CaGa₅ in I4/mmm by r²SCAN → Ca 3d projected DOS at the Fermi level (states/eV per Ca atom) 0.28, Ga 4s projected DOS at the Fermi level (states/eV per Ga atom) 0.049, Ga 4p projected DOS at the Fermi level (states/eV per Ga atom) 0.19